Compound	Symmetry	System	Theory	Atomic spin population (Voronoi partitioning) [electrons]
3C-SiC	F-43m	N on C's site next to a vacancy of C, 3C polytype, charge 0, spin 1/2, about Cs symmetry, nucleus: Si with 3 C at 1.87 to 1.92 Å and 1 Si at 2.64 Å, with the most spin, mean of 2 alike	r2SCAN on HSE06 geometries	0.220